Computed values

At the r2SCAN+rVV10//rev-vdW-DF2 level, the reaction CHCHCHCHCCHC* → CHCCHCHCCHC* + H* on Ru(10-11) (remark: not checked against measurements) shows a reaction energy for separately adsorbed reactants and products of -0.50 eV.
At the optB88-vdW//rev-vdW-DF2 level, the reaction Mo((CH3)3CN)2Cl2* → Mo(CH3C(CH2)(CH3)N)((CH3)3CN)Cl2* + H* on Mo(110) (remark: this method puts whole depositions too far uphill) shows a reaction energy for separately adsorbed reactants and products of -0.55 eV.